Computed values

* monoclinic Cu1 Hg1 S2 Tl1 (P2/c): r2SCAN+rVV10 average Tl Bader charge 0.64 e, average Cu Bader charge 0.40 e, average Hg Bader charge 0.48 e, average S Bader charge -0.76 e
* CuScSe2 (P2/m): r²SCAN average Cu Bader charge 0.42 e, average Sc Bader charge 1.77 e, average Se Bader charge -1.10 e
* hexagonal C2 Mo1 Sc1 (P6_3/mmc): r²SCAN average Sc Bader charge 1.70 e, average Mo Bader charge 1.47 e, average C Bader charge -1.59 e
* rhombohedral Au2 Cu1 Ga1 Sc4 (R-3m): r²SCAN average Sc Bader charge 1.58 e, average Cu Bader charge -1.15 e, average Au Bader charge -2.02 e, average Ga Bader charge -1.12 e
* monoclinic Au5 Pd1 Zr6 (C2/m): r²SCAN average Zr Bader charge 1.47 e, average Pd Bader charge -1.28 e, average Au Bader charge -1.51 e
* tetragonal Ga3 Ni4 Sn1 Y2 (P-4m2): r²SCAN average Y Bader charge 1.76 e, average Ni Bader charge -0.71 e, average Ga Bader charge -0.20 e, average Sn Bader charge -0.09 e
* RbNa4I5 (C2/m): r2SCAN+rVV10 average Rb Bader charge 0.80 e, average Na Bader charge 0.87 e, average I Bader charge -0.86 e
* tetragonal Ag1 In12 Sr2 (P4/nbm): r²SCAN average Sr Bader charge 1.39 e, average Ag Bader charge -0.57 e, average In Bader charge -0.18 e
* monoclinic Cs3 Np1 Sn2 Te6 (C2/m): r2SCAN+rVV10 average Cs Bader charge 0.75 e, average Np Bader charge 1.69 e, average Sn Bader charge 0.80 e, average Te Bader charge -0.92 e
* hexagonal Cs1 Ge3 O9 Ta1 (P-6c2): r²SCAN average Cs Bader charge 0.91 e, average Ge Bader charge 2.53 e, average Ta Bader charge 3.13 e, average O Bader charge -1.29 e
* rhombohedral Hf1 Y1 Zn17 (R3m): r²SCAN average Y Bader charge 1.61 e, average Hf Bader charge 1.47 e, average Zn Bader charge -0.18 e
* Y5Ni2Pd (I4/mcm): r²SCAN average Y Bader charge 1.32 e, average Ni Bader charge -2.01 e, average Pd Bader charge -2.51 e
* tetragonal Ca4 Sc1 Te5 (I4/mmm): r2SCAN+rVV10 average Ca Bader charge 1.45 e, average Sc Bader charge 1.58 e, average Te Bader charge -1.48 e
* tetragonal Ca2 Ge3 Ni4 Ru1 (P-4m2): r²SCAN average Ca Bader charge 1.39 e, average Ni Bader charge -0.37 e, average Ru Bader charge -0.34 e, average Ge Bader charge -0.32 e
* triclinic Cl8 Ge2 K1 Sc1 (P-1): r2SCAN+rVV10 average K Bader charge 0.87 e, average Sc Bader charge 2.01 e, average Ge Bader charge 1.19 e, average Cl Bader charge -0.66 e
* hexagonal K3 Rb3 S4 Te2 (P-62m): r2SCAN+rVV10 average Rb Bader charge 0.80 e, average K Bader charge 0.80 e, average Te Bader charge -0.78 e, average S Bader charge -0.81 e